Compound, Case, Functional, Remark, Binding energy (> 0 is attractive) for Al(Hf)^- + N(O)^3+ → (Al(Hf)-N(O))^2+ [eV]
baddeleyite-type HfO2, complex formed by substitutional N on the O site and substitutional Al on the Hf site, HSE06 hybrid DFT, the host may rearrange around N_O(+3), 2.96